First-principles data

α-quartz SiO2, boron-on-silicon substitution adjacent to a boron-on-silicon substitution, charge -1, C1 symmetry, local vibrational mode: the highest of 3, in a phonon gap
functional: r2SCAN
angle of the motion from the c axis (for the defect's B with the shorter distance to its nearest O): 68 degrees

GaN, magnesium-on-gallium substitution adjacent to a scandium-on-gallium substitution, charge -1, Cs symmetry, local vibrational mode: the highest of 3, in a phonon gap
functional: r2SCAN
angle of the motion from the c axis (for the defect's Mg): 63 degrees